DFT results

weberite-type Sm₃TaO₇ (space group Cmcm, #63) by HSE → volumetric mass density 8.05 g/cm^3, formation energy with respect to competing phases -23 meV/atom
CdAl10O16 (space group R3m) by r²SCAN → volumetric mass density 4.11 g/cm^3, formation energy with respect to competing phases 49 meV/atom, cohesive energy per atom 6.16 eV per atom
V2P3O10 (space group P21/m) by r²SCAN+U → bulk modulus B0 123 GPa
BaLa2MgO5 (space group I4/mcm) by r²SCAN+rVV10 → cell volume per atom 15 Å³ per atom
PtGeS (space group Pca2₁, #29) by HSE → calculated E_gap 1.4 eV
Sr₂InN (space group Cmcm, #63) by HSE → calculated E_gap 0.0 eV
Co₈Al (space group I4/mmm, #139) by r²SCAN → bulk modulus B0 197 GPa
Ag4P2S7 (space group C2/c) by r²SCAN → net spin moment 0.0 Bohr magnetons per atom
RbAgHfTe3 (space group P21/m), (001) surface by r²SCAN+rVV10 → surface energy per unit area 0.4 J m-2
Zr₈C₅ (space group R3̄m, #166), (011̄2)-oriented surface by the study of adsorption in HSE06+D4 (starting from r²SCAN's structures) → HSE06-D4 adsorption energy of CO -4.396 eV
Ag₂GaAlO₄ (space group P3̄m1, #164), (101̄0)-oriented surface by r²SCAN+rVV10 → electron affinity χ from a semilocal functional 4.37 eV, semilocal ionization energy 5.87 eV
LiVMoO₆ (space group P2₁/m, #11), (001)-oriented surface, slab: large by the study of adsorption in HSE06 (starting from r²SCAN's structures) → E_ads of OH (HSE06) 2.86 eV
Ca23PbGe4O32 (space group Cmmm) by HSE → net spin moment 0.0 Bohr magnetons per atom
GaCrSe₃ (space group Pnma, #62) by r²SCAN → volumetric mass density 4.94 g/cm^3, formation energy with respect to competing phases -26 meV/atom, cohesive energy per atom 3.58 eV per atom
CuCd₂GaS₄ (space group I4̄2m, #121) by r²SCAN → volumetric mass density 4.64 g/cm^3, formation energy with respect to competing phases 26 meV/atom, cohesive energy per atom 3.31 eV per atom
CaIrAl₄Si₂ (space group P4/mmm, #123), (101)-oriented surface by r²SCAN → work function 3.4 eV
La3Pt2Cu (space group Pnma) by r²SCAN+rVV10 (remark: the magnetic order is undecided) → net spin moment 0.0 Bohr magnetons per atom
Lu₄Ni₂PbGe₄ (space group C2/m, #12) by r²SCAN → bulk modulus B0 95 GPa
BaPd₂Se₄ (space group P2₁/m, #11), (001)-oriented surface by the study of adsorption in BEEF-vdW (on RPBE's structures) → BEEF-vdW ensemble spread of the O* binding energy 0.14 eV, BEEF-vdW ensemble standard deviation of the CO adsorption energy 0.21 eV, BEEF-vdW ensemble uncertainty in the adsorption energy difference between O and CO 0.17 eV
WBe₈Sn₃Si₄As₁₆ (space group I4̄, #82) by r²SCAN → volumetric mass density 4.89 g/cm^3, formation energy with respect to competing phases 87 meV/atom, cohesive energy per atom 3.69 eV per atom
BiSiTe₃ (space group P3̄1m, #162) by r²SCAN+rVV10 → heat of formation -0.2 eV per atom
Hf₂SnN MAX phase, neutral vacancy on the N sublattice (V_{N}), N-rich by r²SCAN → defect formation energy 3.3 eV
Ti₃Tc₂Pd (space group P4/mmm, #123) by r²SCAN → cell volume per atom 15 Å³ per atom
MgHf₂Ni₉ (space group P4/mmm, #123) by r²SCAN → elastic shear modulus 92 GPa, Young modulus 235 GPa
Co₂GaPb (space group Fm3̄m, #225) by r²SCAN → volumetric mass density 11.35 g/cm^3, formation energy with respect to competing phases 478 meV/atom, cohesive energy per atom 3.39 eV per atom, electronic density of states at the Fermi level N(EF) 0.37 per eV per atom
MoTe (space group P63/m) by GGA-PBEsol → net spin moment 0.0 Bohr magnetons per atom
HoTaO4 (space group P2/c), face: (0 1 0), atoms: as cut by a search for surface states (r²SCAN) (remark: 4f levels left out) → calculated part of the energy gap Eg taken up by surface states 0.41 eV, calculated band gap narrowing due to occupied surface states 0.41 eV, calculated energy depth to which empty surface states extend into the bandgap 0.00 eV
spinel manganese thiochromite, (111)-oriented surface by r²SCAN → r2SCAN E_ads(H₂O, molecular) -1.30 eV
Mg4Nb2O9 (space group P-3c1) by r²SCAN → volumetric mass density 4.39 g/cm^3, formation energy with respect to competing phases -16 meV/atom, cohesive energy per atom 6.02 eV per atom
NaCuS₂ (space group Pnnm, #58) by r²SCAN+rVV10 → elastic shear modulus 19 GPa, Young modulus 48 GPa
In₂O(PO₄) (space group P1̄, #2) by QSGW → Eg^dir (QSGW) 5.11 eV
Ag₂CuPSe₄ (space group I4̄, #82) by r²SCAN → volumetric mass density 5.58 g/cm^3, formation energy with respect to competing phases 12 meV/atom, cohesive energy per atom 3.06 eV per atom